[HSE06 on r2SCAN geometries] low-density non-crystalline InGaZnO4 (mass density 5.53 g/cm³), O atom (bonded to 2 Ga and 1 Zn at 1.85 to 2.13 Å), defect-free, melt-quenched sample 8 (remark: such values missed their lab check; a learned potential made the glass): quadrupole coupling C_Q of ¹⁷O = 4.23 MHz